Crystal; Space group; System; Method; Remark; Result
amorphous InGaZnO_x (In/Ga/Zn molar ratio 4/2/3); -; "O atom (of a hydroxyl; neighbours Zn at 1.98 Å (which has 4 O), In at 2.17 Å (5 O), In at 2.58 Å (5 O); H at 0.982 Å; 0.98 Å from the defect) at interstitial H (charge +1; as a hydroxyl; nearest metals Zn at 2.5 Å, In at 2.6 Å, In at 2.9 Å, In at 3.1 Å and Ga at 3.2 Å)"; r2SCAN with a full core hole; "such values missed their lab check; a learned potential made the glass"; "shift of the onset of the O K-edge absorption (relative to the same atom without the defect) 1.96 eV; shift of the centroid of the O K-edge absorption (relative to the same atom without the defect) 0.45 eV"
bare monoclinic ZrO2(001); -; ordered monolayer of the carboxylic acid C5H10O2 (R-COOH → RCOO* + H*, R = butyl, H* on a surface anion), 3.73 molecules per nm², 1 per cell; rev-vdW-DF2; "this kind of calculation missed its lab check; such tilts were far too large; includes a rearrangement of the surface"; tilt of the tails from the surface normal 59 degrees
a-Ga2O3; -; "Ga atom (bonded to 5 O; 3.71 Å from the defect) at an O vacancy holding one H (charge -1; as H on metal; the missing O was bonded to 3 Ga; nearest metals Ga at 1.7 Å, Ga at 1.7 Å, Ga at 2.0 Å, Ga at 3.3 Å and Ga at 3.3 Å)"; HSE06 on r2SCAN geometries; "such values missed their lab check; a learned potential made the glass; metals trap two of the electrons"; quadrupole coupling C_Q of ⁷¹Ga 20.3 MHz
zinc-blende SiGe; F-43m; Sb on Si's site next to interstitial F, an ordered alloy, charge 0, Cs symmetry; RPBE at r2SCAN's lattice; the defect has a further local mode, which wasn't calculated; bond length F-Si (at the defect, 64-site cell, one k-point) 1.873 Å
the reaction CH3OH* → CH3O* + H* on Ir(111) precovered with 1.9 (MeCp) per nm²; -; 1.61 nm² cell; rev-vdW-DF2; "this method missed its lab check on clean surfaces' barriers; it binds differently on the clean surface; the clean surface's cell may differ in width"; energy of the transition state less that on the clean surface, both relative to the gas 0.08 eV
Ga-Zn-O in the amorphous phase (Ga:Zn at. ratio 1:2); -; "O atom (bonded to 1 Ga and 3 Zn; 2.95 Å from the defect) at an O vacancy (charge 0; the missing O was bonded to 2 Ga and 1 Zn; nearest metals Zn at 1.5 Å, Ga at 1.9 Å, Ga at 2.4 Å, Zn at 3.2 Å and Zn at 3.4 Å)"; r2SCAN; "not checked against measurements; a learned potential made the glass; with the core hole its sign may differ"; "initial-state O 1s binding-energy shift (relative to its element's mean in the defect-free film) 0.54 eV; initial-state O 1s binding-energy shift (relative to the same atom without the defect) 0.09 eV"
aqueous Ge-O scission with OH⁻ as the etching species (Ge(OH)3-OGe(OH)3 cluster for GeO2); -; 1 extra explicit H2O, etchant concentration 1 mol/L, stepwise via adduct; ωB97M-V/C-PCM//B3LYP-D4; "this method missed its lab check; the change with temperature is unreliable; with so few waters the barrier may be far off"; log10 of the Eyring rate per bond in s⁻¹ (80 °C, 1 mol/L of etchant) 7.1
bare Cu(111) slab; -; C atom (bonded to 3 H and Si) of intact adsorbed SiMe(OMe)3, adsorbed at a surface density of 1.14 × 10¹⁴ per cm²; r2SCAN on r2SCAN+rVV10 geometries; -; Bader charge of C (ground state) -0.74 e
In-Ga-O in the amorphous phase (In:Ga at. ratio 3:1); -; O atom (bonded to 4 In at 2.09 to 2.26 Å), pristine structure from quench run 8; HSE06 on r2SCAN geometries; "such values missed their lab check; a learned potential made the glass"; quadrupole coupling C_Q of ¹⁷O 2.79 MHz
tetragonal SrTiO3; I4/mcm; Cu on Ti's site, net spin 0 μB at charge +1 and 1 μB at charge 0; HISS; "depends on the cell's size; the host itself traps this carrier about as well; may include a distortion of the host itself; this method missed its lab check"; "transition level above valence band (+1/0) 0.80 eV; transition level below conduction band (+1/0) 3.25 eV"
[Ta(C6H5O3)(OH)4] in water; -; "distorted octahedral, singlet, ligand bound by 1 carbonyl O and 1 phenolic O; ligand, in any protonation state: maltolate"; B3LYP-D4/C-PCM with no outer waters; -; highest harmonic wavenumber 3831 cm-1
wurtzite aluminium nitride; P6_3mc; substitutional beryllium on the aluminum site neighboring substitutional carbon on the nitrogen site (Be_Al–C_N), charge -1, spin 1/2, about C3v symmetry, nucleus: Al with 4 N at 1.88 to 1.90 Å, 4.32 Å from the atom with the most spin, mean of 6 alike; PBEsol on HSE06 geometries; -; "quadrupole coupling eQVzz/h of ²⁷Al 2.12 MHz; net spin on the atom (in its Voronoi cell) 0.002 electrons"
amorphous In-Ga-Zn oxide (In:Ga:Zn = 3:2:1); -; "O atom (neighbours Ga at 1.83 Å (which has 4 O), Zn at 2.06 Å (4 O), In at 2.14 Å (5 O), Zn at 2.16 Å (5 O); 2.58 Å from the defect) at an O vacancy (charge +2; the missing O was bonded to 2 In and 1 Ga; nearest metals In at 2.2 Å, Ga at 2.3 Å, In at 2.6 Å, In at 3.0 Å and Ga at 3.4 Å), 1 eV broadening, energy scale calibrated to ZnO's measured peak"; LAK with a full core hole on r2SCAN geometries; "not checked against measurements; a learned potential made the glass"; peak cross-section of the O K-edge absorption (the only peak) 1.04 Mb
HfZrO4; Pc; interstitial O next to interstitial O, polar orthorhombic phase, Hf and Zr in alternate (001) planes, charge +2, at a 3-fold site of O, C1 symmetry, atom: the O with the shortest nearest-neighbour distance of the defect's 3, with 1 O, 2 Hf and 2 Zr as neighbours; r2SCAN; the structure may be metastable in r2SCAN; "on-site force constant (stiffest axis, with all other atoms held) 32.4 eV/Å²; on-site force constant (middle axis, with all other atoms held) 13.5 eV/Å²; on-site force constant (softest axis, with all other atoms held) 5.26 eV/Å²"
bare In2O3(111) in the bixbyite structure; -; "band of the skeletal bend at Mo bonded to Cl and three O (mixed with the skeletal bend at In bonded to six O; one mode per cell) at the reacting site after the step MoO2Cl2 → MoO2Cl* + Cl*, 1.8 nm² supercell"; rev-vdW-DF2; "such values missed their lab check in r2SCAN+rVV10; other bonds also changed, which the equation doesn't show; the product may have lower forms"; harmonic wavenumber 322 cm-1
Ga-Zn-O in the amorphous phase (Ga:Zn at. ratio 2:1); -; "O atom (bonded to 2 Ga and 1 Zn; 3.02 Å from the defect) at an O vacancy with two H 3.4 and 5.8 Å away (charge +2; as one H on metal and a hydroxyl; the missing O was bonded to 2 Ga and 1 Zn; the metals nearest to the vacant site are Ga at 1.7 Å, Ga at 2.0 Å, Zn at 2.2 Å, Ga at 3.3 Å and Zn at 3.4 Å)"; HSE06 on r2SCAN geometries; "such values missed their lab check; a learned potential made the glass; includes a lasting rearrangement of the glass"; quadrupole coupling C_Q of ¹⁷O 4.73 MHz